First-principles data

DD-RSH-CAM run on tetragonal PbTiO3 in P4mm, Pd on Ti's site (remark: less sure for a partly filled d or f shell) finished: transition level (3-/4-) above E_v = 2.75 eV, transition level (3-/4-) below E_c = 1.11 eV
DD-PBE0 on r²SCAN geometries run on an extra Y atom in hydrogenated amorphous silicon, with 10% H, mean over cells' lowest sites (remark: not checked against measurements; a learned potential made the glass; charge or spin leaves the guest in some cells) finished: triple donor level (3+/2+) above E_v = 0.09 eV, double donor level (2+/1+) above E_v = 0.40 eV
HSE06 hybrid DFT run on wurtzite zinc oxide, silver–vacancy defect pair (Ag_Zn–V_O), spin-polarized, total moment 1 μB at charge state +2 and 0 μB at charge state +1 finished: double donor level (2+/1+) above E_v = 0.25 eV, double donor level (2+/1+) below E_c = 2.30 eV
r²SCAN+rVV10 run on an adatom of Al on the S face on free-standing monolayer MoSSe (Janus 2H) (remark: depends on the cell's size; a carrier spreads over the cell; such values missed their lab check) finished: donor level (1+/0) above E_v = 1.26 eV, donor level (1+/0) below E_c = 0.41 eV, CTL (+1/0) w.r.t. vacuum = -4.62 eV
r²SCAN with HSE06 band edges run on Si2CN4 in Aea2, interstitial Co (remark: a lower state may be missing; less sure for a partly filled d or f shell; the host's gap may be too narrow) finished: donor level (1+/0) above E_v = 3.09 eV, donor level (1+/0) below E_c = 2.69 eV
HSEsol run on sinoite (disilicon dinitride oxide), aluminum–phosphorus defect pair (Al_Si–P_Si), ground-state configuration in each charge state (remark: the pair may not be bound; not checked against measurements) finished: transition level (0/2-) above E_v = 5.43 eV, pressure dependence of the (0/-2) level above E_V, d(E_T − E_V)/dP = 46 meV/GPa, pressure coefficient of the (0/-2) transition level relative to the conduction band, as depth below the CBM = 13 meV/GPa
DD-RSH-CAM run on ordered Ga₀.₇₅Al₀.₂₅P in P4̄3m, iron replacing aluminum (Fe_Al), chemically ordered alloy (remark: less sure for a partly filled d or f shell; this method missed its lab check) finished: acceptor level (0/1-) above E_v = 0.96 eV, acceptor level (0/1-) below E_c = 1.41 eV
DD-r²SCAN run on monoclinic hafnia, lutetium–vacancy defect pair (Lu_Hf–V_O), on O bonded to 3 Hf at 2.08 Å on average, magnetization 0 μB per cell at charge -1 and 1 μB per cell at charge -2 (remark: the pair isn't bound at some charges) finished: double acceptor level (1-/2-) above E_v = 6.10 eV, double acceptor level (1-/2-) below E_c = 0.48 eV